At the hybrid DFT (HSE06) level, Ag$_3$BiS$_3$ in R3c shows a calculated energy gap of 1.60 eV.

According to r2SCAN+U, FeMg$_3$O$_8$Si$_2$ in P2$_1$/c has an E_above_hull of 2 meV atom⁻¹ and a mass per unit volume of 3.53 g/cc.

According to DFT (r2SCAN), Ga$_3$Ni$_4$Ti$_2$ in C2/m has an E$_f$ of -0.47 eV atom⁻¹.

According to DFT (r2SCAN), C$_4$Sc$_2$TaW in P2/m has a per-atom electron population of the occupied Sc(3d) states of 1.8, a per-atom electron population of the occupied Ta(5d) states of 3.6, a per-atom electron population of the occupied W(5d) states of 4.4, a per-atom electron population of the occupied C(2p) states of 3.4 and a centre of gravity of the occupied C 2p states with respect to the Fermi energy of -3.60 eV.

At the DFT (r2SCAN) level, LaORhSb in P4/nmm shows a N(E$_F$) of 0.52 per eV per atom.

At the DFT (r2SCAN) level, the Mössbauer hyperfine parameters of 121Sb in Ni$_7$SbSi$_2$ in I4/mmm shows a chemical isomer shift of antimony with respect to InSb of 3.45 mm/s, an electric quadrupole interaction parameter eQV_zz for antimony of 0.31 mm/s, an electric field gradient V$_{zz}$ at Sb of -0.70 ×10²¹ V/m² and an electric field gradient asymmetry η at the antimony nucleus of 0.00.

According to GW (G₀W₀@r2SCAN), CaIrO3-type iron sesquioxide has a calculated minimum direct band gap of 1.73 eV, a calculated band gap with SOC of 1.56 eV, a VBM splitting between the two spin channels of 0.44 eV, an absolute energy difference between the majority- and minority-spin CBMs of 0.00 eV, a QP weight at the VBM of 0.66 and a spectral weight of the quasiparticle peak at the CBM of 0.65. Measurements on Fe2O3 (corundum, R-3c) find a smallest direct gap of 2.58 eV (photoelectrochemical spectral response). Measurements on Fe2O3 (hematite, R-3c) find a band gap of 2.2 eV (direct).

According to r2SCAN+rVV10 shifted to the HSE06 gap, BaP$_2$S$_6$ in C2/c has a refractive index (589 nm, nearly ⊥ bc plane) of 2.38, an index of refraction at 589 nm for light polarized 6° from the c-axis of 2.40 and a refractive index n$_b$ at 589 nm of 2.41.